Q: What does PET-OMat-S (machine-learned potential) give for the (10-10) surface of Zr2Ni4InGa (space group P-3m1) (10.8 Å film)?
A: The specific surface energy is 1.98 J/m².